We ran r2SCAN+rVV10 with HSE06 band edges on barium stannate (100) [Pm-3m] covered by CaMg2As2(10-11) [P-3m1], lattice match 2 and found that its valence-band edge of CaMg2As2 above that of BaSnO3 is 2.70 eV and its conduction-band edge of CaMg2As2 above that of BaSnO3 is 1.96 eV.
When R-3c TeO3(10-11) on Fd-3m Si(111) is calculated with r2SCAN+rVV10 with HSE06 band edges, the valence-band edge of TeO3 above that of Si is -2.53 eV and the conduction-band edge of TeO3 above that of Si is -0.500 eV.
We ran r2SCAN+rVV10 with HSE06 band edges on silicon(100) [Fd-3m] covered by platinum(II) sulfide (110) [P4_2/mmc], lattice match 2 and found that its valence-band edge of PtS above that of Si is -0.507 eV and its conduction-band edge of PtS above that of Si is -0.0561 eV.
We ran r2SCAN+rVV10 with HSE06 band edges on titanium dioxide (100) [P4_2/mnm] covered by calcium telluride (100) [Fm-3m] and found that its valence-band edge of CaTe above that of TiO2 is 2.92 eV and its conduction-band edge of CaTe above that of TiO2 is 1.57 eV.